First-principles data

| Formula | Space group | Theory | Arithmetic mean of the Voigt and Reuss shear moduli [GPa] | VRH-averaged elastic modulus E [GPa] | Hill-averaged Poisson ratio | Longitudinal wave velocity of the polycrystalline aggregate [km/s] | Transverse wave speed c_T in a polycrystalline solid [km/s] | Debye temperature Θ_D from the average sound velocity [K] |
|---|---|---|---|---|---|---|---|---|
| Sc₃InGa₂Al₄Sb₁₀ | C2 | PET-MAD-S 1.6 (machine-learned potential) | 16.32 | 44.00 | 0.348 | 3.954 | 1.907 | 201.6 |